Simulation summary

Formula  Symmetry  System  Method  Remark  on-site force constant along the stiffest axis (all other atoms fixed) [eV/Å²]  on-site force constant along the intermediate principal axis (all other atoms fixed) [eV/Å²]  Smallest eigenvalue of the on-site force-constant matrix with all other atoms held fixed [eV/Å²]
germanium  -  complex formed by a substitutional N atom and a substitutional B atom (NGe–BGe), at the measured lattice, charge 0, C3v symmetry, atom: the defect's N, with 3 Ge as neighbours  r2SCAN  -  14.2  14.2  3.19
4H-SiC  P63mc  P on Si's site next to Sc on Si's site, 4H polytype, charge +1, C1 symmetry, atom: the defect's P, with 4 C as neighbours  r2SCAN  -  34.6  29.5  29.0
ZnTe  F-43m  Cl on Te's site next to P on Te's site, charge 0, Cs symmetry, atom: the defect's Cl, with 3 Zn as neighbours  r2SCAN  -  2.22  1.96  1.55
cubic Sc2O3  Ia-3  Al on Sc's site next to interstitial H, charge +1, C1 symmetry, atom: the defect's Al, with 6 O as neighbours  r2SCAN  -  16.8  15.1  11.6
α-quartz silica  P3₂21, No. 154  S dopant on an O site (SO), charge +1, C1 symmetry, atom: the defect's S, with 2 Si as neighbours  r2SCAN  -  18.6  12.1  3.10
cadmium telluride  -  complex formed by a H interstitial and a P dopant on a Te site (Hᵢ–P_Te), charge 0, C3v symmetry, atom: the defect's P, with 1 H and 3 Cd as neighbours  r2SCAN  the structure may be metastable in r2SCAN  21.4  9.69  9.67
zinc-blende InP  F-43m  Mg on In's site next to Si on In's site, charge 0, Cs symmetry, atom: the defect's Si, with 4 P as neighbours  r2SCAN  further local modes may be missing  12.8  11.7  11.5
gallium nitride  -  complex formed by a F dopant on a N site and a Be dopant on a Ga site (FN–BeGa), charge -1, C1 but nearly Cs symmetry, atom: the defect's F, with 1 Be and 2 Ga as neighbours  r2SCAN  -  11.7  7.10  1.85
c-indium oxide  -  complex formed by a Zn dopant on an In site and a N dopant on an O site (ZnIn–NO), charge +4, C1 symmetry, atom: the defect's N, with 2 O and 1 Zn as neighbours  r2SCAN  the defect has a further local mode, which wasn't calculated  57.5  55.8  2.40